{"formula": "2H-MoS2", "sg": "P63/mmc", "case": "Ca on Mo's site", "xc": "DD-RSH-CAM", "remark": "further charges may be stable", "(0/−) level relative to the valence band maximum [eV]": 0.21, "(0/−) level's depth below the conduction band minimum [eV]": 1.27, "(−/2−) level relative to the valence band maximum [eV]": 0.80, "(−/2−) level's depth below the conduction band minimum [eV]": 0.67}
{"formula": "InGaAs (11.1% In)", "sg": "F-43m", "case": "random solid solution", "xc": "HSE", "calculated energy gap [eV]": 1.27}
{"formula": "Ba3Sr3Sb2N2", "sg": "P63/mmc", "case": "point defect V_N", "xc": "r2SCAN+rVV10 with HSE06 band edges", "remark": "further charges may be stable", "zero-phonon line for hole capture in charge state +1 [eV]": 1.08, "Franck–Condon shift for hole capture at charge +1 [eV]": 0.21, "mean phonon energy ħω for hole capture at q = +1 [meV]": 27, "lower limit on the Huang–Rhys factor for hole capture by a center of charge +1": 7.7, "classical hole capture barrier (q = +1) [eV]": 0.90, "free-to-bound emission peak (radiative hole capture, initial q = +1) [eV]": 0.87}
{"formula": "V2O5", "sg": "Fdd2", "case": "(110) surface, ending in O over O and V", "xc": "r²SCAN", "occupied surface-state level above the bulk VBM [eV]": 1.46, "unoccupied surface-state depth (Ec − Ess) [eV]": 0.53, "direction-averaged surface stress (tensile positive) [N/m]": 1.0}
{"formula": "DyAgPb", "sg": "P63mc", "case": "neutral Ag vacancy, Ag-rich", "xc": "r²SCAN", "E_f [eV]": 0.49}
{"formula": "Sr2Bi2O2Se3", "sg": "C2/m", "case": "point defect N_O", "xc": "r2SCAN with HSE06 band edges", "photoluminescence linewidth at room temperature for recombination of a conduction-band electron with the defect in charge state 0 [eV]": 0.40}
{"formula": "yavapaiite-type BaGe(PO4)2", "case": "point defect Cl_O, 4i site at (0.32, 0, 0.88)", "xc": "DD-RSH-CAM", "(+/−) level relative to the valence band maximum [eV]": 6.09, "(+/−) level's depth below the conduction band minimum [eV]": 3.00}
{"formula": "Zr8C2N(1 1 0)", "sg": "C2/m", "case": "top layer a half layer of N, then Zr", "xc": "r²SCAN", "surface energy σ [J m⁻²]": 2.09}